Within GGA-PBE, cubic Ga4P3N (P-43m, No. 215) is found to have a mixing enthalpy with respect to F-43m GaP and F-43m GaN of 150.0 meV per atom.